First-principles data

- 4H-carborundum (space group P6₃mc, no. 186), Ru interstitial, 4H polytype, charge -1, spin 1/2, about C1 symmetry, nucleus: Si with 4 C at 1.86 to 2.00 Å and 1 Ru at 2.29 Å, 2.29 Å from the atom with the most spin: PBEsol on HSE06 geometries net spin within the atom's Voronoi cell 0.008 electrons
- hafnium dioxide (space group Pca2₁, no. 29), C-F pair (C_{O}–F_{O}), charge +2, spin 1/2, on the O site with 3 Hf at a mean 2.10 Å and the O site with 3 Hf at a mean 2.10 Å, about C1 symmetry, nucleus: C with 1 O at 1.43 Å and 4 Hf at 2.17 to 2.85 Å, part of the defect and with the most spin: r2SCAN on HSE06 geometries (remark: the electron may be partly the host's own) net spin within the atom's Voronoi cell 0.624 electrons
- elemental silicon, substitutional Au impurity adjacent to the vanadium interstitial, charge +1, spin 1/2, about C2v symmetry, nucleus: V with 9 Si at 2.43 to 2.77 Å and 1 Au at 2.75 Å, part of the defect and with the most spin: r2SCAN on HSE06 geometries (remark: the ground state is unsure; may be spin-contaminated) net spin within the atom's Voronoi cell 1.948 electrons
- monoclinic ZrO2 (space group P21/c), Ga on Zr's site next to a vacancy of O, charge -2, spin 1/2, on the O site with 3 Zr at a mean 2.09 Å, about C1 symmetry, nucleus: Zr with 7 O at 2.09 to 2.27 Å, 3.36 Å from the atom with the most spin: DD-PBE0 on HSE06 geometries net spin within the atom's Voronoi cell 0.086 electrons
- HfZrO4 (space group Pc), W on Hf's site, polar orthorhombic phase, Hf and Zr in alternate (001) planes, charge +1, spin 1/2, about C1 symmetry, nucleus: Zr with 7 O at 2.02 to 2.27 Å, 3.42 Å from the atom with the most spin: HSE net spin within the atom's Voronoi cell 0.007 electrons, l = 0 projected spin population in the atom's PAW sphere 0.002 electrons, atomic d spin population ρd (PAW sphere) 0.005 electrons